Relaxed structures from a DFT study of these cases:
- a 2-atom Nb cluster on bare GaAs(110)
- a single Nb adatom on bare GaAs(110)
- a 3-atom Nb cluster on bare GaAs(110)
- a 4-atom Nb cluster on bare GaAs(110)
- a 5-atom Nb cluster on bare GaAs(110)
- a 6-atom Nb cluster on bare GaAs(110)

They can include metastable forms and reference structures, such as a clean host or a free molecule. Learned potentials proposed many of the starting structures, and made any amorphous part.

A slab (As30Ga30Nb4), relaxed in rev-vdW-DF2 with the first 24 atoms held:
64
Lattice="11.9803 0 0 0 11.2952 0 0 0 27" pbc="T T F"
As 1.997 1.584 2
As 5.99 1.584 2
As 9.984 1.584 2
As 1.997 7.231 2
As 5.99 7.231 2
As 9.984 7.231 2
Ga 0 0.396 2.671
Ga 3.993 0.396 2.671
Ga 7.987 0.396 2.671
Ga 0 6.044 2.671
Ga 3.993 6.044 2.671
Ga 7.987 6.044 2.671
Ga 1.997 2.787 4.159
Ga 5.99 2.787 4.159
Ga 9.984 2.787 4.159
As 0 4.21 4.238
As 3.993 4.21 4.238
As 7.987 4.21 4.238
Ga 1.997 8.434 4.159
Ga 5.99 8.434 4.159
Ga 9.984 8.434 4.159
As 0 9.858 4.238
As 3.993 9.858 4.238
As 7.987 9.858 4.238
Ga 0 0.11 6.215
As 2.047 6.947 6.179
As 9.934 6.946 6.179
Ga 4.013 0.015 6.274
Ga 7.967 0.015 6.274
As 2.048 1.499 6.283
As 9.932 1.499 6.283
Ga 0 5.577 6.296
Ga 4.087 5.554 6.33
Ga 7.893 5.554 6.33
As 5.99 7.131 6.325
As 5.99 1.498 6.358
As 0 9.683 8.011
Ga 2.147 8.326 8.158
Ga 9.833 8.325 8.158
As 0 4.238 8.372
Ga 5.99 8.559 8.419
As 3.948 10.01 8.364
As 8.032 10.01 8.364
Ga 2.053 2.794 8.478
Ga 9.928 2.794 8.477
As 4.069 4.256 8.481
As 7.912 4.256 8.481
Ga 5.99 2.573 8.7
Ga -0.001 1.11 8.968
Ga 0 6.279 9.689
Ga 4.051 6.244 9.987
Ga 7.929 6.244 9.987
Nb 1.504 10.251 10.164
Nb 10.476 10.251 10.164
As 1.91 7.503 10.612
As 10.071 7.503 10.611
As 2.224 1.566 10.735
As 9.756 1.566 10.734
As 5.99 7.525 10.729
Ga 4.058 11.041 10.812
Ga 7.922 11.04 10.813
As 5.99 1.327 10.906
Nb 0 0.62 11.697
Nb 0 9.247 11.972

A slab (As30Ga30Nb4), relaxed in PBEsol with the first 24 atoms held:
64
Lattice="11.9803 0 0 0 11.2952 0 0 0 27" pbc="T T F"
As 1.997 1.584 2
As 5.99 1.584 2
As 9.984 1.584 2
As 1.997 7.231 2
As 5.99 7.231 2
As 9.984 7.231 2
Ga 0 0.396 2.671
Ga 3.993 0.396 2.671
Ga 7.987 0.396 2.671
Ga 0 6.044 2.671
Ga 3.993 6.044 2.671
Ga 7.987 6.044 2.671
Ga 1.997 2.787 4.159
Ga 5.99 2.787 4.159
Ga 9.984 2.787 4.159
As 0 4.21 4.238
As 3.993 4.21 4.238
As 7.987 4.21 4.238
Ga 1.997 8.434 4.159
Ga 5.99 8.434 4.159
Ga 9.984 8.434 4.159
As 0 9.858 4.238
As 3.993 9.858 4.238
As 7.987 9.858 4.238
As 2.011 1.291 6.129
As 9.969 1.291 6.129
Ga 4.015 5.671 6.239
Ga 7.965 5.671 6.239
Ga 0 5.76 6.171
As 2.025 7.118 6.229
As 9.955 7.118 6.229
As 5.99 1.448 6.255
As 5.99 7.121 6.277
Ga 0 11.187 6.318
Ga 4.071 11.216 6.29
Ga 7.909 11.216 6.29
Ga 2.083 2.828 7.945
Ga 9.897 2.828 7.945
As 0 4.297 8.124
Ga 5.99 2.876 8.283
As 3.978 4.327 8.262
As 8.002 4.327 8.262
Ga 1.948 8.409 8.337
Ga 10.033 8.409 8.337
As 4.038 9.774 8.321
As 7.943 9.774 8.321
As 0 9.91 8.402
Ga 5.99 8.156 8.57
Ga 4.142 0.417 9.765
Ga 7.838 0.417 9.765
As 2.017 1.68 10.181
As 9.964 1.679 10.181
Nb 1.554 4.268 10.267
Nb 10.427 4.268 10.267
As 5.99 1.746 10.527
Ga 0 6.59 10.498
As 2.25 7.222 10.466
As 9.731 7.222 10.466
Ga 4.035 5.329 10.665
Ga 7.946 5.329 10.665
As 5.99 6.894 10.734
Ga 0 11.033 10.696
Nb 0 2.274 11.621
Nb 0 4.652 12.325

A slab (As30Ga30Nb4), relaxed in rev-vdW-DF2 with the first 24 atoms held:
64
Lattice="11.9803 0 0 0 11.2952 0 0 0 27" pbc="T T F"
As 1.997 1.584 2
As 5.99 1.584 2
As 9.984 1.584 2
As 1.997 7.231 2
As 5.99 7.231 2
As 9.984 7.231 2
Ga 0 0.396 2.671
Ga 3.993 0.396 2.671
Ga 7.987 0.396 2.671
Ga 0 6.044 2.671
Ga 3.993 6.044 2.671
Ga 7.987 6.044 2.671
Ga 1.997 2.787 4.159
Ga 5.99 2.787 4.159
Ga 9.984 2.787 4.159
As 0 4.21 4.238
As 3.993 4.21 4.238
As 7.987 4.21 4.238
Ga 1.997 8.434 4.159
Ga 5.99 8.434 4.159
Ga 9.984 8.434 4.159
As 0 9.858 4.238
As 3.993 9.858 4.238
As 7.987 9.858 4.238
As 2.01 1.304 6.168
As 9.971 1.304 6.169
Ga 0 5.744 6.215
As 5.99 1.465 6.3
Ga 4.016 5.649 6.288
Ga 7.964 5.649 6.288
As 2.028 7.118 6.262
As 5.99 7.122 6.319
As 9.952 7.117 6.262
Ga 4.074 11.211 6.327
Ga 7.906 11.212 6.327
Ga 0 11.176 6.358
Ga 2.085 2.822 8.029
Ga 9.897 2.821 8.031
As 0 4.316 8.232
Ga 5.99 2.872 8.378
As 3.975 4.347 8.369
As 8.005 4.346 8.369
Ga 1.939 8.398 8.401
Ga 10.042 8.398 8.401
As 4.039 9.775 8.383
As 7.942 9.774 8.382
As 0.001 9.923 8.476
Ga 5.99 8.139 8.656
Ga 4.141 0.381 9.915
Ga 7.838 0.38 9.914
As 2.004 1.67 10.294
As 9.975 1.671 10.297
Nb 1.55 4.276 10.399
Nb 10.431 4.277 10.399
As 2.265 7.252 10.57
As 9.717 7.253 10.57
As 5.99 1.744 10.671
Ga 0.001 6.643 10.738
Ga 4.046 5.306 10.866
Ga 7.935 5.309 10.864
As 5.99 6.93 10.879
Ga -0.001 10.934 10.874
Nb 0.002 2.247 11.78
Nb 0.001 4.614 12.489

A slab (As30Ga30Nb5, net moment 1 μB), relaxed in r2SCAN+rVV10 with the first 24 atoms held:
65
Lattice="11.9803 0 0 0 11.2952 0 0 0 27" pbc="T T F"
As 1.997 1.584 2
As 5.99 1.584 2
As 9.984 1.584 2
As 1.997 7.231 2
As 5.99 7.231 2
As 9.984 7.231 2
Ga 0 0.396 2.671
Ga 3.993 0.396 2.671
Ga 7.987 0.396 2.671
Ga 0 6.044 2.671
Ga 3.993 6.044 2.671
Ga 7.987 6.044 2.671
Ga 1.997 2.787 4.159
Ga 5.99 2.787 4.159
Ga 9.984 2.787 4.159
As 0 4.21 4.238
As 3.993 4.21 4.238
As 7.987 4.21 4.238
Ga 1.997 8.434 4.159
Ga 5.99 8.434 4.159
Ga 9.984 8.434 4.159
As 0 9.858 4.238
As 3.993 9.858 4.238
As 7.987 9.858 4.238
Ga 0.082 5.724 6.141
Ga 7.911 5.716 6.148
As 9.985 7.006 6.146
As 1.985 1.371 6.223
As 5.998 1.374 6.226
As 9.987 1.418 6.169
Ga 3.998 5.622 6.266
As 2.052 7.134 6.266
As 5.942 7.135 6.268
Ga 3.993 11.235 6.287
Ga 8.001 11.232 6.321
Ga 11.967 11.22 6.335
Ga 9.968 3.188 7.89
Ga 1.973 2.771 8.222
Ga 6.002 2.765 8.237
As 0.1 4.407 8.174
As 7.861 4.41 8.187
Ga 9.975 8.249 8.188
As 3.991 4.198 8.283
As 3.991 9.816 8.322
As 11.954 9.841 8.394
As 8.007 9.86 8.375
Ga 1.926 8.354 8.452
Ga 6.058 8.37 8.451
As 10.079 1.135 9.304
Ga 4.009 0.45 9.789
Ga 3.99 6.019 9.926
Nb 9.924 10.048 10.303
Nb 8.415 2.829 10.353
Nb 11.608 2.866 10.393
Ga 0.015 5.699 10.4
Ga 7.924 5.678 10.432
As 2.019 1.646 10.506
As 9.97 7.23 10.468
As 5.941 1.693 10.554
As 1.983 7.159 10.588
As 5.986 7.182 10.594
Ga 0.244 11.243 10.907
Ga 7.685 11.267 10.962
Nb 9.96 4.294 11.733
Nb 9.986 1.335 11.879

A slab (As30Ga30Nb5, net moment 1 μB), relaxed in r2SCAN+rVV10 with the first 24 atoms held:
65
Lattice="11.9803 0 0 0 11.2952 0 0 0 27" pbc="T T F"
As 1.997 1.584 2
As 5.99 1.584 2
As 9.984 1.584 2
As 1.997 7.231 2
As 5.99 7.231 2
As 9.984 7.231 2
Ga 0 0.396 2.671
Ga 3.993 0.396 2.671
Ga 7.987 0.396 2.671
Ga 0 6.044 2.671
Ga 3.993 6.044 2.671
Ga 7.987 6.044 2.671
Ga 1.997 2.787 4.159
Ga 5.99 2.787 4.159
Ga 9.984 2.787 4.159
As 0 4.21 4.238
As 3.993 4.21 4.238
As 7.987 4.21 4.238
Ga 1.997 8.434 4.159
Ga 5.99 8.434 4.159
Ga 9.984 8.434 4.159
As 0 9.858 4.238
As 3.993 9.858 4.238
As 7.987 9.858 4.238
As 2.033 6.9 6.03
Ga 4.03 0.136 6.099
Ga 11.918 0.091 6.154
As 5.997 7.033 6.217
As 10.006 7.041 6.224
As 1.981 1.452 6.311
As 6.039 1.497 6.264
As 9.932 1.521 6.256
Ga 4.049 5.514 6.344
Ga 8.004 5.6 6.268
Ga 7.995 11.291 6.257
Ga 11.962 5.529 6.354
Ga 2.079 8.393 7.843
As 4.202 10.016 8.077
As 7.982 4.237 8.323
Ga 6.071 8.365 8.266
Ga 9.93 8.368 8.279
As 7.98 9.895 8.291
As 11.393 10.398 8.306
Ga 1.988 2.842 8.414
Ga 5.927 2.785 8.409
Ga 10.025 2.785 8.428
As 3.996 4.265 8.473
As 11.963 4.268 8.481
Nb 1.903 10.774 8.943
As 2.029 6.525 9.424
Ga 8.037 6.245 9.709
Ga 7.972 0.437 9.931
Nb 0.407 8.583 10.028
Nb 3.66 8.517 10.27
As 5.913 7.21 10.466
As 10.053 7.292 10.54
As 2.002 1.504 10.556
As 6.006 1.632 10.59
Ga 4.293 11.234 10.56
Ga 11.577 0.057 10.743
As 9.84 1.754 10.677
Ga 3.991 5.425 10.94
Ga 11.944 5.528 10.866
Nb 1.921 10.164 11.481
Nb 1.995 7.215 11.807

A slab (As30Ga30Nb5, net moment 3 μB), relaxed in r2SCAN+rVV10 with the first 24 atoms held:
65
Lattice="11.9803 0 0 0 11.2952 0 0 0 27" pbc="T T F"
As 1.997 1.584 2
As 5.99 1.584 2
As 9.984 1.584 2
As 1.997 7.231 2
As 5.99 7.231 2
As 9.984 7.231 2
Ga 0 0.396 2.671
Ga 3.993 0.396 2.671
Ga 7.987 0.396 2.671
Ga 0 6.044 2.671
Ga 3.993 6.044 2.671
Ga 7.987 6.044 2.671
Ga 1.997 2.787 4.159
Ga 5.99 2.787 4.159
Ga 9.984 2.787 4.159
As 0 4.21 4.238
As 3.993 4.21 4.238
As 7.987 4.21 4.238
Ga 1.997 8.434 4.159
Ga 5.99 8.434 4.159
Ga 9.984 8.434 4.159
As 0 9.858 4.238
As 3.993 9.858 4.238
As 7.987 9.858 4.238
Ga 0.074 5.726 6.14
Ga 7.913 5.726 6.141
As 1.985 1.37 6.223
As 6.002 1.37 6.224
As 9.983 1.422 6.171
As 9.984 7.013 6.151
Ga 3.994 5.623 6.264
As 2.048 7.134 6.266
As 5.939 7.133 6.266
Ga 3.993 11.238 6.284
Ga 8.006 11.222 6.334
Ga 11.961 11.222 6.334
Ga 9.982 3.184 7.899
Ga 1.984 2.768 8.223
Ga 6.003 2.767 8.226
As 0.122 4.411 8.178
As 7.864 4.412 8.179
Ga 9.982 8.263 8.194
As 3.993 4.202 8.285
As 3.993 9.822 8.318
Ga 1.925 8.372 8.442
Ga 6.062 8.372 8.442
As 8.013 9.853 8.392
As 11.954 9.853 8.393
As 9.989 1.139 9.331
Ga 3.996 0.447 9.796
Ga 3.993 6.027 9.923
Nb 9.979 10.029 10.349
Nb 8.376 2.866 10.36
Nb 11.598 2.866 10.358
Ga 0.069 5.699 10.418
Ga 7.915 5.697 10.419
As 2.032 1.671 10.524
As 5.952 1.676 10.529
As 9.982 7.186 10.455
As 2.001 7.191 10.587
As 5.985 7.192 10.587
Ga 0.261 11.27 10.949
Ga 7.725 11.28 10.962
Nb 9.983 4.346 11.684
Nb 9.986 1.423 11.884

A slab (As30Ga30Nb5, net moment 1 μB), relaxed in r2SCAN+rVV10 with the first 24 atoms held:
65
Lattice="11.9803 0 0 0 11.2952 0 0 0 27" pbc="T T F"
As 1.997 1.584 2
As 5.99 1.584 2
As 9.984 1.584 2
As 1.997 7.231 2
As 5.99 7.231 2
As 9.984 7.231 2
Ga 0 0.396 2.671
Ga 3.993 0.396 2.671
Ga 7.987 0.396 2.671
Ga 0 6.044 2.671
Ga 3.993 6.044 2.671
Ga 7.987 6.044 2.671
Ga 1.997 2.787 4.159
Ga 5.99 2.787 4.159
Ga 9.984 2.787 4.159
As 0 4.21 4.238
As 3.993 4.21 4.238
As 7.987 4.21 4.238
Ga 1.997 8.434 4.159
Ga 5.99 8.434 4.159
Ga 9.984 8.434 4.159
As 0 9.858 4.238
As 3.993 9.858 4.238
As 7.987 9.858 4.238
As 9.984 6.919 6.035
Ga 0.042 0.093 6.14
Ga 7.944 0.092 6.141
As 1.987 7.034 6.208
As 6 7.035 6.208
As 9.983 1.449 6.319
As 2.04 1.506 6.264
As 5.946 1.507 6.264
Ga 0.03 5.528 6.345
Ga 7.957 5.529 6.345
Ga 3.994 5.607 6.261
Ga 3.993 11.293 6.262
Ga 9.983 8.458 7.826
Ga 2.066 8.378 8.239
Ga 5.924 8.377 8.24
As 3.993 4.253 8.317
As 3.994 9.911 8.305
As 0.48 10.274 8.259
As 7.499 10.283 8.263
Ga 1.946 2.797 8.42
Ga 6.04 2.796 8.42
Ga 9.983 2.852 8.411
As 0.007 4.273 8.467
As 7.978 4.272 8.467
Nb 9.981 10.831 8.822
As 9.984 6.582 9.377
Ga 3.995 6.228 9.751
Ga 3.993 0.48 9.942
Nb 8.339 8.59 10.148
Nb 11.63 8.588 10.153
As 9.983 1.494 10.534
As 1.909 7.254 10.466
As 6.08 7.253 10.467
Ga 0.381 0.017 10.621
Ga 7.605 0.022 10.627
As 2.078 1.744 10.651
As 5.905 1.746 10.653
Ga 8.009 5.478 10.878
Ga 11.957 5.478 10.879
Nb 9.982 10.231 11.448
Nb 9.983 7.294 11.755

A slab (As30Ga30Nb5, net moment 1 μB), relaxed in r2SCAN+rVV10 with the first 24 atoms held:
65
Lattice="11.9803 0 0 0 11.2952 0 0 0 27" pbc="T T F"
As 1.997 1.584 2
As 5.99 1.584 2
As 9.984 1.584 2
As 1.997 7.231 2
As 5.99 7.231 2
As 9.984 7.231 2
Ga 0 0.396 2.671
Ga 3.993 0.396 2.671
Ga 7.987 0.396 2.671
Ga 0 6.044 2.671
Ga 3.993 6.044 2.671
Ga 7.987 6.044 2.671
Ga 1.997 2.787 4.159
Ga 5.99 2.787 4.159
Ga 9.984 2.787 4.159
As 0 4.21 4.238
As 3.993 4.21 4.238
As 7.987 4.21 4.238
Ga 1.997 8.434 4.159
Ga 5.99 8.434 4.159
Ga 9.984 8.434 4.159
As 0 9.858 4.238
As 3.993 9.858 4.238
As 7.987 9.858 4.238
As 1.965 6.904 6.033
Ga 4.054 0.095 6.149
Ga 11.946 0.126 6.107
As 5.969 7.042 6.224
As 9.978 7.033 6.215
As 2.01 1.451 6.308
As 6.045 1.514 6.252
As 9.939 1.497 6.268
Ga 11.927 5.514 6.346
Ga 7.973 5.604 6.265
Ga 7.984 11.289 6.258
Ga 4.014 5.53 6.351
Ga 1.933 8.408 7.841
As 11.765 10.012 8.09
As 7.996 4.238 8.319
Ga 6.042 8.367 8.28
Ga 9.9 8.368 8.264
As 7.993 9.899 8.297
As 4.565 10.391 8.303
Ga 2.001 2.836 8.411
Ga 5.955 2.781 8.42
Ga 10.052 2.79 8.41
As 0.003 4.271 8.478
As 4.013 4.254 8.466
Nb 2.081 10.776 8.964
As 1.966 6.527 9.422
Ga 7.94 6.231 9.727
Ga 8.008 0.444 9.935
Nb 3.592 8.582 10.046
Nb 0.346 8.514 10.28
As 10.051 7.221 10.467
As 5.9 7.261 10.523
As 1.995 1.513 10.564
As 9.97 1.645 10.596
Ga 11.655 11.22 10.575
Ga 4.398 0.056 10.724
As 6.133 1.751 10.671
Ga 4.014 5.479 10.846
Ga 0.004 5.439 10.955
Nb 2.065 10.18 11.489
Nb 2.018 7.22 11.804

A slab (As30Ga30Nb5, net moment 1 μB), relaxed in r2SCAN+rVV10 with the first 24 atoms held:
65
Lattice="11.9803 0 0 0 11.2952 0 0 0 27" pbc="T T F"
As 1.997 1.584 2
As 5.99 1.584 2
As 9.984 1.584 2
As 1.997 7.231 2
As 5.99 7.231 2
As 9.984 7.231 2
Ga 0 0.396 2.671
Ga 3.993 0.396 2.671
Ga 7.987 0.396 2.671
Ga 0 6.044 2.671
Ga 3.993 6.044 2.671
Ga 7.987 6.044 2.671
Ga 1.997 2.787 4.159
Ga 5.99 2.787 4.159
Ga 9.984 2.787 4.159
As 0 4.21 4.238
As 3.993 4.21 4.238
As 7.987 4.21 4.238
Ga 1.997 8.434 4.159
Ga 5.99 8.434 4.159
Ga 9.984 8.434 4.159
As 0 9.858 4.238
As 3.993 9.858 4.238
As 7.987 9.858 4.238
Ga 11.977 0.125 6.122
Ga 3.98 0.065 6.182
Ga 8.001 0.069 6.182
As 2.003 1.488 6.249
As 1.999 7.005 6.184
As 9.981 6.998 6.179
As 5.989 1.466 6.277
As 9.976 1.495 6.252
Ga 0.003 5.566 6.278
Ga 4.013 5.591 6.278
Ga 7.967 5.588 6.277
As 5.991 7.062 6.291
As 11.97 9.816 7.908
Ga 1.952 8.301 8.234
Ga 10.009 8.292 8.226
As 3.993 9.989 8.187
As 7.995 9.992 8.182
As 4.026 4.205 8.321
As 7.953 4.204 8.32
Ga 5.997 8.569 8.277
Ga 2.025 2.784 8.362
Ga 9.96 2.788 8.371
As 0.005 4.223 8.358
Ga 5.988 2.668 8.479
Ga 11.968 0.162 9.747
Ga 0 6.309 9.746
Ga 3.637 6.128 9.799
Ga 8.341 6.127 9.796
Ga 4.097 0.013 10.41
Ga 7.885 0.004 10.387
As 1.952 1.478 10.437
Nb 3.526 8.621 10.36
Nb 8.483 8.617 10.376
Nb 11.965 8.821 10.394
As 10.017 1.485 10.452
As 5.995 1.523 10.622
As 5.999 8.315 10.855
Nb 1.721 10.449 11.626
Nb 10.25 10.459 11.654
As 1.834 8.001 12.189
As 10.138 8.028 12.241

A slab (As30Ga30Nb5, net moment 1 μB), relaxed in r2SCAN+rVV10 with the first 24 atoms held:
65
Lattice="11.9803 0 0 0 11.2952 0 0 0 27" pbc="T T F"
As 1.997 1.584 2
As 5.99 1.584 2
As 9.984 1.584 2
As 1.997 7.231 2
As 5.99 7.231 2
As 9.984 7.231 2
Ga 0 0.396 2.671
Ga 3.993 0.396 2.671
Ga 7.987 0.396 2.671
Ga 0 6.044 2.671
Ga 3.993 6.044 2.671
Ga 7.987 6.044 2.671
Ga 1.997 2.787 4.159
Ga 5.99 2.787 4.159
Ga 9.984 2.787 4.159
As 0 4.21 4.238
As 3.993 4.21 4.238
As 7.987 4.21 4.238
Ga 1.997 8.434 4.159
Ga 5.99 8.434 4.159
Ga 9.984 8.434 4.159
As 0 9.858 4.238
As 3.993 9.858 4.238
As 7.987 9.858 4.238
As 5.975 1.317 6.137
As 10 1.306 6.114
Ga 0.002 5.761 6.143
Ga 4.045 5.676 6.232
Ga 8.022 5.696 6.171
As 1.968 1.474 6.304
As 2.036 7.111 6.292
As 6.029 7.114 6.266
As 9.968 7.156 6.266
Ga 0.042 11.222 6.262
Ga 7.995 11.17 6.342
Ga 3.924 11.257 6.271
As 8.037 3.958 7.908
Ga 10.173 2.47 8.192
Ga 5.822 2.592 8.151
As 11.57 4.637 8.247
As 3.841 4.329 8.314
Ga 6.129 8.56 8.292
As 3.985 9.826 8.269
As 11.946 9.791 8.273
Ga 1.714 2.926 8.369
Ga 9.815 8.495 8.393
Ga 1.974 8.336 8.485
As 7.981 10.143 8.548
Ga 11.691 0.438 9.696
Ga 4.34 0.385 9.784
Nb 6.505 4.814 9.834
Nb 9.42 4.689 9.961
Nb 11.704 2.868 10.305
As 5.931 7.351 10.394
Ga 6.994 1.664 10.521
Nb 4.549 2.805 10.486
Ga 3.881 5.849 10.455
As 10.002 7.196 10.53
Ga 0.147 5.61 10.559
As 1.94 7.255 10.701
As 2.111 2.544 10.938
Ga 7.903 6.439 11.639
As 9.739 2.868 11.835
Nb 7.421 3.892 11.976
As 4.956 4.506 12.347

A slab (As30Ga30Nb5, net moment 3 μB), relaxed in PBEsol with the first 24 atoms held:
65
Lattice="11.9803 0 0 0 11.2952 0 0 0 27" pbc="T T F"
As 1.997 1.584 2
As 5.99 1.584 2
As 9.984 1.584 2
As 1.997 7.231 2
As 5.99 7.231 2
As 9.984 7.231 2
Ga 0 0.396 2.671
Ga 3.993 0.396 2.671
Ga 7.987 0.396 2.671
Ga 0 6.044 2.671
Ga 3.993 6.044 2.671
Ga 7.987 6.044 2.671
Ga 1.997 2.787 4.159
Ga 5.99 2.787 4.159
Ga 9.984 2.787 4.159
As 0 4.21 4.238
As 3.993 4.21 4.238
As 7.987 4.21 4.238
Ga 1.997 8.434 4.159
Ga 5.99 8.434 4.159
Ga 9.984 8.434 4.159
As 0 9.858 4.238
As 3.993 9.858 4.238
As 7.987 9.858 4.238
Ga 0.081 5.739 6.132
Ga 7.906 5.738 6.132
As 1.988 1.366 6.227
As 5.998 1.367 6.228
As 9.983 1.435 6.175
As 9.984 7.028 6.168
Ga 3.993 5.614 6.277
As 2.057 7.145 6.276
As 5.93 7.145 6.276
Ga 3.993 11.224 6.293
Ga 8.009 11.228 6.332
Ga 11.958 11.227 6.333
Ga 9.983 3.236 7.89
As 0.155 4.43 8.177
As 7.831 4.43 8.178
Ga 9.983 8.234 8.243
Ga 1.985 2.735 8.254
Ga 6.002 2.734 8.255
As 3.993 4.187 8.301
As 3.993 9.809 8.333
As 8.001 9.876 8.423
As 11.966 9.875 8.423
Ga 1.926 8.357 8.47
Ga 6.061 8.358 8.47
As 9.988 1.088 9.214
Ga 3.995 0.516 9.729
Ga 3.993 6.027 9.925
Nb 8.383 2.826 10.261
Nb 11.588 2.826 10.261
Nb 9.982 10 10.296
Ga 0.077 5.645 10.439
Ga 7.907 5.644 10.44
As 9.983 7.162 10.521
As 2.02 1.69 10.585
As 5.966 1.692 10.588
As 1.99 7.176 10.622
As 5.995 7.176 10.622
Ga 0.254 11.244 10.897
Ga 7.732 11.247 10.9
Nb 9.982 4.277 11.621
Nb 9.985 1.368 11.76

A slab (As30Ga30Nb5, net moment 3 μB), relaxed in rev-vdW-DF2 with the first 24 atoms held:
65
Lattice="11.9803 0 0 0 11.2952 0 0 0 27" pbc="T T F"
As 1.997 1.584 2
As 5.99 1.584 2
As 9.984 1.584 2
As 1.997 7.231 2
As 5.99 7.231 2
As 9.984 7.231 2
Ga 0 0.396 2.671
Ga 3.993 0.396 2.671
Ga 7.987 0.396 2.671
Ga 0 6.044 2.671
Ga 3.993 6.044 2.671
Ga 7.987 6.044 2.671
Ga 1.997 2.787 4.159
Ga 5.99 2.787 4.159
Ga 9.984 2.787 4.159
As 0 4.21 4.238
As 3.993 4.21 4.238
As 7.987 4.21 4.238
Ga 1.997 8.434 4.159
Ga 5.99 8.434 4.159
Ga 9.984 8.434 4.159
As 0 9.858 4.238
As 3.993 9.858 4.238
As 7.987 9.858 4.238
As 9.984 1.447 6.215
Ga 0.082 5.715 6.18
Ga 7.905 5.714 6.18
As 9.984 7.024 6.198
As 1.983 1.379 6.271
As 6.003 1.379 6.272
Ga 3.994 5.606 6.317
As 2.053 7.15 6.314
As 5.934 7.149 6.314
Ga 3.993 11.224 6.328
Ga 8.009 11.214 6.378
Ga 11.958 11.213 6.378
Ga 9.983 3.248 7.957
Ga 1.975 2.73 8.342
Ga 6.012 2.729 8.344
As 0.151 4.454 8.289
As 7.835 4.455 8.289
Ga 9.983 8.229 8.302
As 3.993 4.196 8.375
As 3.993 9.805 8.388
Ga 1.915 8.346 8.548
Ga 6.072 8.346 8.547
As 8.014 9.878 8.498
As 11.953 9.877 8.499
As 9.99 1.121 9.348
Ga 3.996 0.472 9.87
Ga 3.993 6.011 10.069
Nb 8.377 2.836 10.42
Nb 11.596 2.838 10.421
Nb 9.98 10.033 10.412
Ga 0.086 5.674 10.602
Ga 7.898 5.672 10.603
As 9.983 7.206 10.628
As 2.042 1.708 10.724
As 5.943 1.714 10.728
As 2.003 7.222 10.76
As 5.984 7.223 10.759
Ga 0.3 11.198 11.126
Ga 7.686 11.204 11.13
Nb 9.982 4.287 11.796
Nb 9.985 1.386 11.922

A slab (As30Ga30Nb5, net moment 1 μB), relaxed in PBEsol with the first 24 atoms held:
65
Lattice="11.9803 0 0 0 11.2952 0 0 0 27" pbc="T T F"
As 1.997 1.584 2
As 5.99 1.584 2
As 9.984 1.584 2
As 1.997 7.231 2
As 5.99 7.231 2
As 9.984 7.231 2
Ga 0 0.396 2.671
Ga 3.993 0.396 2.671
Ga 7.987 0.396 2.671
Ga 0 6.044 2.671
Ga 3.993 6.044 2.671
Ga 7.987 6.044 2.671
Ga 1.997 2.787 4.159
Ga 5.99 2.787 4.159
Ga 9.984 2.787 4.159
As 0 4.21 4.238
As 3.993 4.21 4.238
As 7.987 4.21 4.238
Ga 1.997 8.434 4.159
Ga 5.99 8.434 4.159
Ga 9.984 8.434 4.159
As 0 9.858 4.238
As 3.993 9.858 4.238
As 7.987 9.858 4.238
As 9.984 6.908 6.025
Ga 0.025 0.104 6.133
Ga 7.963 0.102 6.134
As 1.988 7.034 6.208
As 5.999 7.034 6.208
Ga 3.994 0.001 6.273
As 2.039 1.519 6.278
As 5.949 1.519 6.278
As 9.984 1.48 6.339
Ga 0.031 5.529 6.347
Ga 7.957 5.529 6.346
Ga 3.994 5.6 6.273
Ga 9.979 8.562 7.732
Ga 2.041 8.368 8.251
Ga 5.946 8.368 8.251
As 3.993 9.907 8.315
As 0.534 10.353 8.279
As 7.446 10.36 8.283
Ga 1.954 2.811 8.443
Ga 6.032 2.811 8.443
Ga 9.983 2.862 8.446
As 3.993 4.285 8.354
As 0.005 4.293 8.488
As 7.981 4.293 8.488
Nb 9.982 10.931 8.669
As 9.983 6.647 9.279
Ga 3.994 6.377 9.684
Ga 3.993 0.501 9.927
Nb 8.343 8.654 10.071
Nb 11.623 8.651 10.073
As 9.984 1.45 10.541
As 1.849 7.303 10.516
As 6.136 7.304 10.517
Ga 0.385 0.032 10.627
Ga 7.6 0.034 10.634
As 2.083 1.768 10.682
As 5.9 1.771 10.683
Ga 8.074 5.536 10.843
Ga 11.891 5.534 10.845
Nb 9.982 10.248 11.401
Nb 9.983 7.368 11.671

A slab (As30Ga30Nb5, net moment 1 μB), relaxed in rev-vdW-DF2 with the first 24 atoms held:
65
Lattice="11.9803 0 0 0 11.2952 0 0 0 27" pbc="T T F"
As 1.997 1.584 2
As 5.99 1.584 2
As 9.984 1.584 2
As 1.997 7.231 2
As 5.99 7.231 2
As 9.984 7.231 2
Ga 0 0.396 2.671
Ga 3.993 0.396 2.671
Ga 7.987 0.396 2.671
Ga 0 6.044 2.671
Ga 3.993 6.044 2.671
Ga 7.987 6.044 2.671
Ga 1.997 2.787 4.159
Ga 5.99 2.787 4.159
Ga 9.984 2.787 4.159
As 0 4.21 4.238
As 3.993 4.21 4.238
As 7.987 4.21 4.238
Ga 1.997 8.434 4.159
Ga 5.99 8.434 4.159
Ga 9.984 8.434 4.159
As 0 9.858 4.238
As 3.993 9.858 4.238
As 7.987 9.858 4.238
As 9.984 6.938 6.085
Ga 0.029 0.072 6.187
Ga 7.957 0.071 6.188
As 2.038 1.511 6.306
As 5.948 1.511 6.305
Ga 3.994 5.601 6.306
As 1.982 7.049 6.253
As 6.006 7.048 6.253
Ga 3.993 11.277 6.312
As 9.983 1.461 6.359
Ga 0.029 5.516 6.389
Ga 7.959 5.517 6.39
Ga 9.983 8.52 7.883
Ga 2.033 8.36 8.343
Ga 5.957 8.36 8.343
As 3.993 4.255 8.392
As 3.994 9.905 8.393
As 0.496 10.343 8.381
As 7.484 10.351 8.386
Ga 1.936 2.783 8.501
Ga 6.05 2.782 8.501
Ga 9.983 2.835 8.492
As 0.003 4.292 8.559
As 7.983 4.292 8.559
Nb 9.982 10.884 8.965
As 9.983 6.584 9.461
Ga 3.995 6.284 9.821
Ga 3.993 0.48 10.07
Nb 8.344 8.612 10.243
Nb 11.624 8.61 10.246
As 1.882 7.29 10.642
As 6.105 7.292 10.644
As 9.984 1.538 10.703
Ga 0.414 0.022 10.834
Ga 7.573 0.025 10.841
As 2.087 1.801 10.8
As 5.897 1.803 10.802
Ga 8.023 5.426 11.056
Ga 11.942 5.424 11.057
Nb 9.983 10.257 11.564
Nb 9.983 7.356 11.854
